Relaxed structures from a DFT study of Se on As's site at the As core of the 90° Shockley partial in GaAs (F-43m)

They can include metastable forms and reference structures, such as a clean host or a free molecule. Learned potentials proposed many of the starting structures, and made any amorphous part.

The defect in the dipole's cell (As287Ga288Se, charge +1), relaxed in r2SCAN:
576
Lattice="19.6274 -19.6999 0.0151 21.968 19.6999 -0.0305 0 0 16.0337" pbc="T T T"
Ga 22.73 -15.996 0.009
As 15.67 -13.531 0.009
As 22.627 -13.54 0.006
Ga 18.011 -12.712 0.01
As 17.969 -10.253 0.007
As 10.979 -10.242 0.021
Ga 20.293 -9.436 0.005
As 20.325 -6.978 0.005
As 27.201 -6.993 -0.001
Ga 22.643 -6.155 0.002
Ga 29.503 -6.207 0.018
Ga 8.595 -6.113 0.017
As 36.228 -3.79 -0.01
As 8.505 -3.658 0.016
As 22.764 -3.694 0
As 29.557 -3.747 0.012
Ga 3.813 -2.866 0.013
Ga 18.193 -2.868 0
Ga 25.083 -2.865 -0.007
As 18.536 -0.424 0
Ga 1.112 0.414 0.02
Se 35.439 2.824 0.008
As 21.141 2.871 -0.004
Ga 16.641 3.749 -0.001
Ga 23.469 3.709 -0.007
As 30.59 6.118 0.03
As 16.71 6.184 0.005
As 23.579 6.164 -0.003
Ga 19.002 6.99 -0.002
Ga 25.905 6.981 0.002
Ga 32.918 6.976 -0.002
As 12.133 9.408 -0.014
As 19.021 9.437 0.002
As 25.944 9.44 -0.002
Ga 14.429 10.201 0.025
Ga 21.318 10.262 -0.006
Ga 28.267 10.267 0.01
As 21.281 12.718 -0.01
As 28.246 12.729 -0.006
Ga 16.686 13.46 -0.009
Ga 23.583 13.542 -0.013
As 23.475 15.997 -0.023
Ga 18.857 16.782 -0.02
As 3.45 -0.416 0.076
Ga 7.911 0.397 0.057
Ga 30.566 3.64 0.082
As 14.403 12.643 0.068
Ga 31.866 -3.026 0.214
Ga 13.89 0.616 0.268
As 32.417 -0.629 0.721
Ga 11.646 0.607 1.301
As 34.703 -0.602 1.757
Ga 12.18 -6.047 1.942
As 12.244 -3.567 1.851
As 28.783 -0.477 1.949
Ga 24.326 0.427 1.933
As 10.971 2.928 1.894
Ga 8.706 7.007 1.944
As 16.983 -16.825 2.027
Ga 19.3 -15.982 2.014
As 19.173 -13.533 2.013
As 26.048 -13.508 1.987
Ga 14.479 -12.737 2.026
Ga 21.484 -12.714 2.008
As 14.467 -10.259 2.008
As 21.442 -10.261 2.006
As 28.307 -10.261 1.988
Ga 30.616 -9.512 2.001
Ga 9.812 -9.381 2.031
Ga 16.806 -9.431 2.014
Ga 23.745 -9.435 2.006
As 30.606 -7.083 2.008
As 16.843 -6.965 2.018
As 23.77 -6.983 2.005
As 9.829 -6.892 2.016
Ga 19.181 -6.152 2.011
Ga 26.074 -6.178 2.001
As 5.026 -3.669 2.026
As 19.308 -3.693 2.016
As 26.164 -3.72 1.998
Ga 35.105 -3.035 2.009
Ga 21.644 -2.858 2.001
Ga 28.466 -2.937 2.014
Ga 14.688 -2.808 1.978
As 21.973 -0.41 1.984
Ga 17.502 0.41 2.03
Ga 39.287 0.422 1.987
As 4.239 2.87 1.998
As 17.717 2.868 2.003
As 24.635 2.874 1.987
Ga 20.018 3.698 2.003
Ga 27.002 3.675 1.999
Ga 6.496 3.752 1.959
Ga 13.213 3.817 1.968
As 27.083 6.143 2.001
As 34.098 6.099 1.991
As 13.27 6.236 2
As 20.126 6.154 2.002
Ga 15.574 6.981 2.009
Ga 22.432 6.988 2.002
Ga 29.425 6.955 2.045
As 15.58 9.418 2.025
As 22.47 9.446 2.001
As 29.459 9.439 2.015
Ga 17.868 10.238 2.007
Ga 24.783 10.273 2.001
As 17.831 12.688 2.007
As 24.76 12.733 1.996
Ga 20.117 13.517 1.996
Ga 27.078 13.572 2.001
As 20.008 15.974 1.987
Ga 22.289 16.811 1.981
As 21.967 19.27 1.985
Ga 32.89 -6.306 2.115
Ga 7.347 -2.791 2.063
As 15.213 -0.4 2.059
Ga 4.651 0.423 2.064
As 31.679 2.769 2.135
Ga 34.072 3.623 2.108
As 32.854 -3.87 2.24
As 7.033 -0.339 2.201
Ga 31.025 0.381 2.462
As 11.757 -0.362 3.631
Ga 11.195 -2.749 3.912
As 38.078 -0.434 3.918
Ga 27.641 0.404 3.906
Ga 35.705 0.414 3.895
Ga 9.86 3.798 3.922
As 9.847 6.23 3.94
As 20.44 -16.825 4.018
Ga 22.736 -15.994 4.019
As 15.681 -13.532 4.021
As 22.621 -13.545 4.013
Ga 18.01 -12.711 4.016
Ga 24.914 -12.724 4.006
As 10.98 -10.255 4.026
As 17.975 -10.256 4.013
As 24.867 -10.278 4.007
Ga 27.162 -9.482 3.997
Ga 13.306 -9.382 4.006
Ga 20.296 -9.439 4.011
As 20.33 -6.983 4.01
As 27.158 -7.048 4.005
As 13.326 -6.896 3.982
Ga 29.466 -6.339 4.011
Ga 22.643 -6.154 4.007
Ga 15.684 -6.107 4.02
Ga 8.673 -5.997 4.027
As 29.459 -3.922 4.002
As 36.234 -3.767 4.032
As 22.761 -3.699 4.002
As 15.781 -3.642 4.029
As 8.701 -3.491 4.03
Ga 3.787 -2.878 4.019
Ga 25.074 -2.877 3.999
Ga 18.164 -2.849 4.017
As 3.446 -0.423 4.017
As 25.345 -0.423 3.974
Ga 1.133 0.42 3.997
Ga 14.056 0.394 4.046
Ga 20.873 0.421 4.022
As 28.143 2.829 4.025
As 14.286 2.868 3.955
As 21.154 2.872 4.003
As 35.423 2.857 4.002
As 7.575 2.996 3.988
Ga 16.58 3.681 4.001
Ga 23.483 3.705 3.996
Ga 37.757 3.718 3.986
As 16.68 6.137 4.011
As 23.593 6.166 4
Ga 12.137 7.013 4.002
Ga 18.978 6.96 4.005
Ga 25.92 6.992 4.003
Ga 32.927 6.957 4.021
As 12.128 9.441 4.009
As 19.009 9.413 4.007
As 25.967 9.461 4.001
Ga 14.437 10.19 4.037
Ga 21.305 10.248 4.005
Ga 28.296 10.307 4.011
As 21.271 12.705 4.001
As 28.306 12.789 3.999
Ga 16.686 13.478 4.019
Ga 23.572 13.531 3.997
As 23.457 15.985 3.988
Ga 18.852 16.809 3.983
As 18.526 -0.406 4.074
Ga 30.555 3.62 4.146
As 30.589 6.103 4.074
As 14.421 12.621 4.079
Ga 31.667 -3.049 4.245
Ga 8.072 0.607 4.287
As 31.152 -0.643 4.777
Ga 10.311 0.597 5.326
As 28.848 -0.623 5.764
As 34.772 -0.48 5.931
Ga 39.256 0.42 5.932
As 10.941 2.92 5.904
As 16.958 -16.824 6.016
Ga 19.275 -15.993 6.02
As 19.164 -13.539 6.022
As 26.045 -13.506 6.024
Ga 14.508 -12.691 6.024
Ga 21.475 -12.722 6.019
As 21.434 -10.267 6.017
As 28.309 -10.263 6.001
As 14.487 -10.228 6.006
Ga 30.61 -9.488 6.03
Ga 9.814 -9.386 6.032
Ga 16.821 -9.419 6.015
Ga 23.736 -9.445 6.009
As 30.602 -7.057 6.039
As 16.857 -6.962 6.009
As 23.756 -6.995 6.012
As 9.829 -6.898 6.028
Ga 19.192 -6.15 6.013
Ga 26.06 -6.206 6.011
Ga 12.177 -6.049 6.007
As 26.126 -3.759 6.011
As 5 -3.699 6.014
As 19.319 -3.696 6.008
As 12.231 -3.564 6.004
Ga 28.423 -3.029 5.986
Ga 21.654 -2.864 6.009
Ga 35.077 -2.948 6.02
Ga 7.308 -2.811 6.013
As 21.988 -0.417 6.017
Ga 24.304 0.439 5.998
As 4.234 2.876 6.012
As 17.696 2.864 6.011
As 24.619 2.884 6.008
Ga 13.232 3.709 5.969
Ga 20.012 3.687 6.004
Ga 26.971 3.703 6.004
Ga 34.223 3.701 6.048
Ga 6.501 3.754 6.017
As 20.121 6.147 6.009
As 13.256 6.159 5.99
As 27.073 6.163 6.014
As 34.153 6.161 6.013
Ga 8.711 6.998 5.962
Ga 15.553 6.955 6.017
Ga 22.43 6.976 6.004
As 15.573 9.398 6.038
As 22.467 9.434 6.006
As 29.454 9.455 6.022
Ga 17.865 10.218 6.011
Ga 24.78 10.258 6.005
As 17.837 12.666 6.01
As 24.75 12.717 5.999
Ga 20.115 13.525 6.003
Ga 27.065 13.548 5.997
As 20.006 15.985 5.991
Ga 22.289 16.824 5.99
As 21.977 19.285 5.964
Ga 32.897 -6.296 6.093
Ga 14.644 -2.78 6.055
As 6.752 -0.402 6.093
Ga 4.473 0.413 6.054
Ga 17.326 0.419 6.071
Ga 29.412 6.981 6.052
As 32.866 -3.86 6.174
As 14.934 -0.332 6.196
As 31.903 2.827 6.154
Ga 32.546 0.446 6.463
As 10.2 -0.389 7.635
Ga 10.817 -2.775 7.912
As 25.505 -0.421 7.939
Ga 27.894 0.419 7.898
Ga 35.931 0.393 7.883
Ga 9.874 3.767 7.924
As 20.431 -16.825 8.025
Ga 22.726 -15.996 8.025
As 15.682 -13.526 8.026
As 22.626 -13.539 8.023
Ga 18.006 -12.704 8.027
Ga 24.91 -12.681 8.015
As 10.98 -10.246 8.038
As 17.973 -10.246 8.024
As 24.88 -10.237 8.015
Ga 13.314 -9.408 8.014
Ga 20.295 -9.432 8.022
Ga 27.184 -9.441 8.005
As 20.327 -6.974 8.022
As 27.201 -6.992 8.016
As 13.357 -6.938 7.99
Ga 22.644 -6.153 8.019
Ga 29.504 -6.205 8.035
Ga 8.595 -6.113 8.034
Ga 15.707 -6.136 8.016
As 36.227 -3.796 8.005
As 8.505 -3.658 8.033
As 15.835 -3.682 8.011
As 22.765 -3.692 8.017
As 29.56 -3.746 8.029
Ga 3.811 -2.866 8.03
Ga 18.194 -2.867 8.017
Ga 25.083 -2.864 8.01
As 18.536 -0.423 8.017
As 38.224 -0.437 7.965
Ga 1.109 0.416 8.037
Ga 20.855 0.422 8
As 35.444 2.83 8.023
As 7.63 2.877 7.997
As 21.142 2.871 8.013
As 28.182 2.859 7.984
As 14.36 2.998 8.006
Ga 16.642 3.748 8.016
Ga 23.47 3.71 8.011
Ga 37.756 3.718 8.003
As 30.597 6.112 8.048
As 9.841 6.201 7.96
As 16.709 6.184 8.022
As 23.579 6.164 8.014
Ga 12.139 6.975 7.991
Ga 19.001 6.99 8.014
Ga 25.906 6.98 8.019
Ga 32.931 6.969 8.017
As 12.132 9.407 8.003
As 19.021 9.437 8.019
As 25.945 9.44 8.015
Ga 14.428 10.199 8.042
Ga 21.317 10.263 8.01
Ga 28.269 10.266 8.027
As 21.28 12.718 8.007
As 28.246 12.728 8.01
Ga 16.685 13.459 8.008
Ga 23.582 13.543 8.004
As 23.473 15.998 7.994
Ga 18.848 16.796 7.997
As 3.448 -0.415 8.093
Ga 7.911 0.397 8.073
Ga 30.577 3.628 8.103
As 14.402 12.64 8.085
Ga 31.868 -3.019 8.232
Ga 13.89 0.616 8.285
As 32.426 -0.626 8.742
Ga 11.646 0.606 9.318
As 34.722 -0.618 9.756
As 12.244 -3.566 9.868
Ga 24.326 0.427 9.949
As 10.97 2.928 9.91
As 16.983 -16.815 10.024
Ga 19.291 -15.981 10.029
As 19.174 -13.531 10.026
As 26.047 -13.508 10.004
Ga 14.471 -12.733 10.027
Ga 21.483 -12.713 10.024
As 14.468 -10.255 10.024
As 21.443 -10.259 10.023
As 28.306 -10.261 10.005
Ga 30.615 -9.514 10.017
Ga 9.814 -9.382 10.045
Ga 16.806 -9.428 10.029
Ga 23.745 -9.434 10.023
As 30.604 -7.085 10.024
As 16.844 -6.962 10.035
As 23.771 -6.982 10.022
As 9.83 -6.893 10.033
Ga 19.181 -6.151 10.028
Ga 26.075 -6.177 10.017
Ga 12.18 -6.046 9.959
As 5.026 -3.669 10.042
As 19.308 -3.691 10.033
As 26.166 -3.719 10.015
Ga 35.103 -3.04 10.024
Ga 21.645 -2.858 10.018
Ga 28.468 -2.935 10.03
Ga 14.688 -2.808 9.995
As 28.788 -0.475 9.965
As 21.973 -0.409 10.001
Ga 17.503 0.411 10.048
Ga 39.276 0.431 9.983
As 4.239 2.871 10.014
As 17.717 2.868 10.02
As 24.635 2.874 10.004
Ga 34.142 3.584 10.021
Ga 20.018 3.699 10.02
Ga 27.004 3.675 10.014
Ga 6.495 3.752 9.975
Ga 13.213 3.816 9.984
As 27.084 6.143 10.017
As 34.1 6.081 10.01
As 13.27 6.235 10.017
As 20.126 6.154 10.019
Ga 8.706 7.007 9.96
Ga 15.573 6.981 10.026
Ga 22.432 6.988 10.019
As 15.58 9.417 10.042
As 22.47 9.446 10.017
As 29.461 9.437 10.031
Ga 17.868 10.238 10.025
Ga 24.783 10.273 10.017
As 17.83 12.687 10.024
As 24.76 12.733 10.011
Ga 20.115 13.52 10.012
Ga 27.078 13.572 10.017
As 20.005 15.975 9.999
Ga 22.286 16.814 9.996
As 21.959 19.272 10
Ga 32.888 -6.308 10.131
Ga 7.347 -2.791 10.079
As 15.213 -0.399 10.076
Ga 4.651 0.423 10.079
Ga 29.428 6.953 10.055
As 7.033 -0.339 10.218
As 31.704 2.774 10.153
As 32.853 -3.874 10.255
Ga 31.028 0.399 10.468
As 11.758 -0.362 11.649
Ga 11.195 -2.749 11.929
As 38.077 -0.434 11.924
Ga 27.643 0.405 11.92
Ga 35.7 0.412 11.884
Ga 9.86 3.798 11.939
As 20.442 -16.825 12.03
Ga 22.738 -15.994 12.036
As 15.682 -13.532 12.024
As 22.621 -13.545 12.029
Ga 18.01 -12.711 12.027
Ga 24.914 -12.723 12.023
As 10.981 -10.255 12.044
As 17.975 -10.256 12.028
As 24.867 -10.277 12.024
Ga 27.162 -9.482 12.014
Ga 13.306 -9.382 12.02
Ga 20.297 -9.439 12.027
As 20.33 -6.983 12.026
As 27.158 -7.047 12.022
As 13.326 -6.896 11.999
Ga 29.466 -6.339 12.028
Ga 22.643 -6.154 12.023
Ga 15.684 -6.107 12.037
Ga 8.673 -5.997 12.043
As 29.459 -3.921 12.017
As 36.235 -3.767 12.048
As 22.761 -3.698 12.019
As 15.781 -3.642 12.046
As 8.701 -3.491 12.047
Ga 3.787 -2.878 12.034
Ga 25.074 -2.876 12.015
Ga 18.164 -2.848 12.034
As 3.447 -0.423 12.032
As 25.346 -0.422 11.99
Ga 1.133 0.42 12.006
Ga 20.873 0.421 12.039
As 28.144 2.831 12.043
As 14.286 2.868 11.972
As 21.154 2.872 12.02
As 35.424 2.858 12.008
As 7.575 2.996 12.004
Ga 16.58 3.681 12.018
Ga 23.483 3.705 12.012
Ga 37.759 3.717 11.982
As 16.68 6.137 12.028
As 9.847 6.23 11.957
As 23.593 6.166 12.017
Ga 12.137 7.013 12.019
Ga 18.978 6.96 12.022
Ga 25.919 6.993 12.017
Ga 32.931 6.955 12.016
As 12.128 9.441 12.025
As 19.009 9.413 12.024
As 25.967 9.461 12.017
Ga 21.305 10.249 12.021
Ga 28.296 10.308 12.025
As 21.271 12.705 12.016
As 28.306 12.79 12.015
Ga 16.685 13.477 12.036
Ga 23.572 13.531 12.012
As 23.457 15.985 12.001
Ga 18.852 16.81 11.994
As 18.526 -0.406 12.092
Ga 14.056 0.395 12.063
Ga 30.555 3.625 12.136
As 30.591 6.107 12.09
Ga 14.437 10.189 12.054
As 14.421 12.62 12.094
Ga 31.667 -3.049 12.258
Ga 8.072 0.607 12.304
As 31.147 -0.642 12.784
Ga 10.311 0.597 13.343
As 28.847 -0.624 13.779
As 34.762 -0.469 13.933
Ga 39.266 0.408 13.926
As 10.941 2.921 13.921
As 16.968 -16.835 14.008
Ga 19.29 -15.993 14.034
As 19.164 -13.541 14.035
As 26.046 -13.506 14.041
Ga 14.517 -12.693 14.023
Ga 21.477 -12.723 14.036
As 21.433 -10.268 14.034
As 28.309 -10.263 14.018
As 14.487 -10.23 14.023
Ga 30.61 -9.488 14.046
Ga 9.812 -9.385 14.045
Ga 16.822 -9.421 14.03
Ga 23.736 -9.446 14.026
As 16.857 -6.964 14.026
As 23.756 -6.996 14.029
As 9.828 -6.897 14.045
Ga 19.192 -6.152 14.029
Ga 26.06 -6.207 14.027
Ga 12.177 -6.049 14.023
As 26.126 -3.759 14.027
As 5.001 -3.699 14.03
As 19.319 -3.697 14.025
As 12.231 -3.564 14.021
Ga 28.423 -3.03 14.002
Ga 35.078 -2.95 14.035
Ga 21.654 -2.864 14.026
Ga 7.308 -2.811 14.03
As 21.989 -0.417 14.034
Ga 24.305 0.439 14.014
As 4.236 2.876 14.028
As 17.696 2.864 14.028
As 24.618 2.884 14.025
Ga 13.232 3.71 13.986
Ga 20.012 3.687 14.021
Ga 26.97 3.704 14.018
Ga 34.176 3.728 13.976
Ga 6.502 3.754 14.034
As 20.121 6.146 14.026
As 13.257 6.16 14.007
As 27.071 6.164 14.03
As 34.156 6.175 14.033
Ga 8.711 6.998 13.979
Ga 15.553 6.955 14.034
Ga 22.43 6.976 14.021
As 22.467 9.434 14.023
As 29.453 9.457 14.038
Ga 17.866 10.218 14.028
Ga 24.78 10.258 14.021
As 17.838 12.667 14.027
As 24.75 12.717 14.015
Ga 20.117 13.523 14.018
Ga 27.066 13.548 14.013
As 20.009 15.984 14.003
Ga 22.293 16.82 14.005
As 21.985 19.282 13.978
As 30.603 -7.056 14.055
Ga 32.898 -6.296 14.108
Ga 14.644 -2.78 14.072
As 6.752 -0.402 14.11
Ga 4.473 0.413 14.069
Ga 17.326 0.419 14.088
Ga 29.408 6.984 14.062
As 15.573 9.399 14.055
As 32.866 -3.857 14.189
As 14.934 -0.332 14.214
As 31.893 2.818 14.174
Ga 32.532 0.436 14.479
As 10.2 -0.388 15.652
Ga 10.817 -2.774 15.929
Ga 35.952 0.272 15.897
Ga 27.895 0.416 15.913
Ga 9.875 3.768 15.941
As 20.434 -16.827 16.042
Ga 24.911 -12.681 16.032
As 24.88 -10.238 16.032
Ga 13.315 -9.41 16.031
Ga 27.184 -9.442 16.021
As 13.357 -6.94 16.006
Ga 15.707 -6.138 16.033
As 15.834 -3.683 16.028
As 25.505 -0.422 15.955
As 38.263 -0.437 15.981
Ga 20.855 0.422 16.017
As 7.631 2.877 16.014
As 28.179 2.858 16
As 14.36 2.998 16.023
Ga 37.865 3.731 16.011
As 9.842 6.202 15.977
Ga 12.139 6.976 16.008
